Computed values

Task: estimate the HSE06-D3(BJ)//r²SCAN+rVV10 with a CCSD(T) cluster correction result for the etch step (*N)2(*NH)Si(SH) + HF(g) + H2O(g) → (*N)2(*NH)SiF + H2O(g) + H2S(g) (HF replacing SH, with H2O as the proton's relay) on β-Si3N4(0001) with 6.0 × 10¹⁴ NH2/cm² and 6.0 × 10¹⁴ NH/cm² (1.50 nm² slab model) (remark: not checked against measurements).
Answer: reaction energy (from the separated reactants to the separated products) -0.85 eV, reaction energy (from the separated reactants to the adsorbed products, before desorption) -1.47 eV and desorption energy of both gaseous products 0.62 eV

Q: What does RPBE//rev-vdW-DF2 give for Al(CH3CH(CH2)CH3)I2* → AlI2* + CH3CH(CH2)CH3* on the Al-terminated Al3Ta(110) surface (remark: this method puts whole depositions too far uphill)?
A: The reaction energy (each species adsorbed separately) is 0.19 eV.

Task: estimate the rev-vdW-DF2 result for the reaction cyclo[C(CHC)CCHCHCH]* → CCHCHCHCCHC* on Rh(211) (remark: not checked against measurements).
Answer: reaction energy (each species adsorbed separately) -0.22 eV

Task: estimate the rev-vdW-DF2 result for hydrogen transfer from adsorbed CH3CHC to the Si-terminated HfSi(210) surface (b < c < a setting) to form adsorbed CH2CHC (remark: not checked against measurements).
Answer: reaction energy (each species adsorbed separately) 0.10 eV